Simulation summary

At the HSE06 level, Bi8 Ni8 Pr7 Sc1 (F-43m) (remark: 4f levels left out) shows a computed VBM–CBM gap of 0.3 eV. At the r²SCAN level, VCoSn4 (I422) shows a modulus of rigidity of 55 GPa and a Young's modulus of elasticity of 137 GPa.